{"compound": "Ag2MgGeS4", "space_group": "I-4", "system": "Vac_S center, at the allowed chemical potentials that minimize its formation energy", "method": "r2SCAN with HSE06 band edges", "remark": "further charges may be stable", "formation energy with Fermi level in mid gap [eV]": 1.83}
{"compound": "Sr4BiI5", "space_group": "C2/m", "system": "Li_Sr center, Wyckoff site 4i, x = 0.5, y = 0, z = 0.76", "method": "r2SCAN+rVV10 with HSE06 band edges", "remark": "further charges may be stable", "zero phonon line (electron capture at charge 0) [eV]": 1.42, "relaxation energy (electron capture at charge 0) [eV]": 0.35, "mean phonon energy (electron capture at charge 0) [meV]": 16, "lower bound on the Huang Rhys factor (electron capture at charge 0)": 21.9, "classical barrier to nonradiative capture (electron capture at charge 0) [eV]": 0.81, "emission peak if radiative (electron capture at charge 0) [eV]": 1.07}
{"compound": "Mg6SeS5", "space_group": "C2/m", "system": "Se_S center, Wyckoff site 4g, x = 0, y = 0.33, z = 0", "method": "r2SCAN with HSE06 band edges", "zero phonon line (electron capture at charge +1) [eV]": 3.32}
{"compound": "calcium tantalum oxynitride", "space_group": "Pmc2_1", "system": "(100) face, top layer CaO, then N, from the bulk band edges", "method": "HSE06", "electron affinity [eV]": 0.81}
{"compound": "disilicon dinitride oxide", "space_group": "Cmc2_1", "system": "Vac_O center", "method": "PBE0", "transition level above valence band (+2/0) [eV]": 1.72, "transition level above valence band (0/-1) [eV]": 6.15, "transition level above valence band (-1/-2) [eV]": 6.66}
{"compound": "A15 vanadium-gallium", "system": "(110) face, top layer 2 V, then V and, on the other side, top layer 2 Ga, then 2 V", "method": "r²SCAN", "mean surface energy [J/m²]": 2.47, "mean tensile surface stress averaged over directions [N/m]": 2.0}
{"compound": "KCuNpS3", "space_group": "Cmcm", "system": "(001) face, top layer KCuS, then S, from the bulk band edges", "method": "r²SCAN", "electron affinity [eV]": 3.61}
{"compound": "La2MgZnS5", "space_group": "Cmc2_1", "system": "(010) face, top layer S, then S, from the bulk band edges", "method": "HSE06", "electron affinity [eV]": 4.54}